compound & symmetry & system & theory & coherence (tunnelling) conductivity normalised to total κL at room temperature (BTE, MLIP force constants) [%] & Γ_4ph/Γ_total of heat-carrying modes (300 K, BTE, ML potential) [%] & phonon mean-free-path at a normalised accumulated thermal conductivity of 0.5 at room temperature (Peierls–Boltzmann equation, ML interatomic potential) [nm] & κL along a at room temperature (MLIP, BTE) [W/(m K)] & phononic thermal conductivity κph parallel to the crystallographic b axis at room temperature from the BTE with a machine learning potential (MLP) [W/(m K)] & κL along c at room temperature (MLIP-BTE) [W/(m K)] \\
\hline
Ni2Co2Fe2W3Ti3Ge6 & #115 & temperature: 300 & Boltzmann equation in PET-MAD, on a structure that the potential relaxed and DFT didn't & 1.87 & 3.6 & 46.2 & 13.49 & 13.49 & 7.57 \\
Rb2TlCuGeTe4 & P212121 & temperature: 300 & Boltzmann equation in PET-MAD, on a structure that the potential relaxed and DFT didn't & 52.38 & 11.0 & 7.7 & 0.19 & 0.23 & 0.23 \\
lead magnesium oxide PbMg2O4 & #91 & temperature: 300 & Boltzmann equation in PET-MAD, on a structure that the potential relaxed and DFT didn't & 3.73 & 2.0 & 154.5 & 9.93 & 9.93 & 11.77 \\
copper palladium oxide CuPdO2 & #53 & temperature: 300 & Boltzmann equation in PET-MAD, on a structure that the potential relaxed and DFT didn't & 0.47 & 8.9 & 100.1 & 37.78 & 32.05 & 37.02 \\
Au4SnS6 & C2/m & temperature: 300 & Boltzmann equation in PET-MAD, on a structure that the potential relaxed and DFT didn't & 1.66 & 10.1 & 47.7 & 2.93 & 7.27 & 4.56 \\
AlLaTeO6 & #149 & temperature: 300 & Boltzmann equation in PET-MAD, on a structure that the potential relaxed and DFT didn't & 2.40 & 4.2 & 31.1 & 8.62 & 8.62 & 7.96 \\
WBeOF4 & #85 & temperature: 300 & Boltzmann equation in PET-OMat, on a structure that the potential relaxed and DFT didn't & 9.00 & 21.6 & 13.4 & 3.79 & 3.79 & 5.58 \\
MgVO2 & P4/mmm & temperature: 300 & Boltzmann equation in PET-OMat, on a structure that the potential relaxed and DFT didn't & 1.02 & 12.9 & 27.9 & 27.00 & 27.00 & 23.39 \\